Computed values

## Nb₂CN in P-3m1, #164, Ta substituting for Nb (Ta_Nb), under +2% of biaxial strain in the (0001) plane, 1 in 18
GGA-PBEsol results
D(E) averaged from about 0.4 eV below to about 0.4 eV above EF: 0.425 states/eV per atom

## SnGe₇C₄ in Cm, #8
GFN1-xTB (tight binding) results
D(E) averaged from about 0.4 eV below to about 0.4 eV above EF: 0.113 states/eV per atom

## ZnGeFe₄O₈ in F-43m, #216
GGA-PBEsol results
remark: doubtful
D(E) averaged from about 0.4 eV below to about 0.4 eV above EF: 0.493 states/eV per atom
DOS spin polarization near EF: -56.74 %
energy of mixing ΔE_mix (reference states: GeFe₂O₄ and ZnFe₂O₄, both in space group Fd-3m): -12.60 meV atom⁻¹

## Ba₂ZrNbO₆ in Fm-3m, #225, neutral vacant O site (Va_O), 30-atom cell
GGA-PBE results
D(E) averaged from about 0.4 eV below to about 0.4 eV above EF: 0.295 states/eV per atom

## NiAs-type CrTe in P63/mmc, Br substituting for Te, 16.7% Br
BLYP results
D(E) averaged from about 0.4 eV below to about 0.4 eV above EF: 0.451 states/eV per atom
DOS spin polarization near EF: 95.69 %
total spin magnetic moment of the cell: 25 μ_B
largest on-site spin moment: 4.230 μ_B

## Li₃Ag₃Sn₂ in Pmm2, #25, In substituting for Sn (In_Sn) (site 1 of 2), 1 in 8
GGA-PBE results
D(E) averaged from about 0.4 eV below to about 0.4 eV above EF: 0.284 states/eV per atom

## CuBi2 in I4/mcm, Pt substituting for Cu, 1 in 8
GGA-PBE results
D(E) averaged from about 0.4 eV below to about 0.4 eV above EF: 0.492 states/eV per atom

## TaNbN2 in P-6, C substituting for N, 5.56% C
GGA-PBEsol results
D(E) averaged from about 0.4 eV below to about 0.4 eV above EF: 0.101 states/eV per atom

## ScAuSi in P-6m2, #187, Ti substituting for Sc (Ti_Sc) (site 1 of 2), 12.5% Ti
r²SCAN results
D(E) averaged from about 0.4 eV below to about 0.4 eV above EF: 0.340 states/eV per atom

## Nb2Se3Te in P3m1, neutral Te-on-Se antisite (site 1 of 3), under +1% of biaxial strain in the (0001) plane, 24-atom cell
PBE+D3(BJ) results
D(E) averaged from about 0.4 eV below to about 0.4 eV above EF: 0.666 states/eV per atom

## LuNi2B2C in I4/mmm, Ag substituting for Ni, 1 in 10
GGA-PBE results
D(E) averaged from about 0.4 eV below to about 0.4 eV above EF: 0.433 states/eV per atom

## HfTi₂N₃ in R32, #155
GGA-PBEsol results
D(E) averaged from about 0.4 eV below to about 0.4 eV above EF: 0.678 states/eV per atom
DOS spin polarization near EF: 1.45 %
largest on-site spin moment: 0.023 μ_B
energy of mixing ΔE_mix (reference states: TiN and HfN, both in space group P-6m2): 9.757 meV atom⁻¹

## fcc cobalt, substitutional Mn impurity (Mn_Co), 3.7% Mn
GGA-PBEsol results
D(E) averaged from about 0.4 eV below to about 0.4 eV above EF: 1.114 states/eV per atom
DOS spin polarization near EF: -57.69 %
total spin magnetic moment of the cell: 45.55 μ_B
largest on-site spin moment: 2.707 μ_B

## AgCu₄Al₅ in Cm, #8
LDA results
D(E) averaged from about 0.4 eV below to about 0.4 eV above EF: 0.203 states/eV per atom

## In₂NP in R3m, #160, C substituting for N (C_N), 1 in 7
r²SCAN results
D(E) averaged from about 0.4 eV below to about 0.4 eV above EF: 0.130 states/eV per atom

## nickel triphosphide (NiP₃) in Im-3, #204, neutral vacant Ni site (Va_Ni), 32-atom cell
GGA-PBEsol results
D(E) averaged from about 0.4 eV below to about 0.4 eV above EF: 0.368 states/eV per atom

## MoSiC₂ in P-4m2, #115, P substituting for Mo (P_Mo), 1 in 8
GGA-PBE results
D(E) averaged from about 0.4 eV below to about 0.4 eV above EF: 0.616 states/eV per atom

## Sn₂Pt₂S₂SbSe₅ in P3m1, #156, middle pair
PBE+D3(BJ) results
D(E) averaged from about 0.4 eV below to about 0.4 eV above EF: 0.326 states/eV per atom
pairwise interaction energy ΔE_int (positive = repulsive): 0.901 eV

## LaSb₂As₃ in P-6m2, #187
r²SCAN results
D(E) averaged from about 0.4 eV below to about 0.4 eV above EF: 0.344 states/eV per atom

## delafossite PdCoO2 in R-3m
GGA-PBEsol results
D(E) averaged from about 0.4 eV below to about 0.4 eV above EF: 0.324 states/eV per atom

## HfZr₂MoB₈ in Pmmm, #47
GGA-PBEsol results
D(E) averaged from about 0.4 eV below to about 0.4 eV above EF: 0.241 states/eV per atom

## CoCu₂Al₃ in P4/mmm, #123
GGA-PBEsol results
D(E) averaged from about 0.4 eV below to about 0.4 eV above EF: 0.345 states/eV per atom
DOS spin polarization near EF: -5.68 %
largest on-site spin moment: 0.482 μ_B

## molybdenum mononitride (MoN) in P6₃/mmc, #194, Sb substituting for Mo (Sb_Mo) (site 2 of 2), 25% Sb
WC results
D(E) averaged from about 0.4 eV below to about 0.4 eV above EF: 0.287 states/eV per atom

## Ga₄As₃N in P-43m, #215, neutral vacant Ga site (Va_Ga), 32-atom cell
GGA-PBE results
remark: doubtful
D(E) averaged from about 0.4 eV below to about 0.4 eV above EF: 0.337 states/eV per atom

## Li2CdPd in Fm-3m, In substituting for Cd, 25% In
SCAN results
remark: doubtful
D(E) averaged from about 0.4 eV below to about 0.4 eV above EF: 0.264 states/eV per atom

## HfTaNb4N6 in Pm
GGA-PBEsol results
D(E) averaged from about 0.4 eV below to about 0.4 eV above EF: 0.279 states/eV per atom

## B2 TiRu, neutral N in an interstitial position (Nᵢ), 32-atom cell
r²SCAN results
D(E) averaged from about 0.4 eV below to about 0.4 eV above EF: 0.272 states/eV per atom

## Ta₃Nb₃C₂N₄ in Cm, #8
GGA-PBEsol results
D(E) averaged from about 0.4 eV below to about 0.4 eV above EF: 0.334 states/eV per atom

## VMoN₂ in P-6m2, #187, Sb substituting for Mo (Sb_Mo), 1 in 8
r²SCAN+SOC results
remark: doubtful: the average over energy may be far from the value at the Fermi level itself, and can even change the other way
D(E) averaged from about 0.4 eV below to about 0.4 eV above EF: 0.499 states/eV per atom

## AuMnSn in F-43m, #216, Zn substituting for Mn (Zn_Mn), 25% Zn
GGA-PBEsol results
D(E) averaged from about 0.4 eV below to about 0.4 eV above EF: 0.346 states/eV per atom
DOS spin polarization near EF: 7.29 %
total spin magnetic moment of the cell: 11.7 μ_B
largest on-site spin moment: 3.869 μ_B

## HfZr₃Si₃Ge in Pm, #6
WC results
D(E) averaged from about 0.4 eV below to about 0.4 eV above EF: 0.301 states/eV per atom

## ZrTiSi2 in Pmc21, neutral Zr-on-Ti antisite, 32-atom cell
GGA-PBEsol results
D(E) averaged from about 0.4 eV below to about 0.4 eV above EF: 0.357 states/eV per atom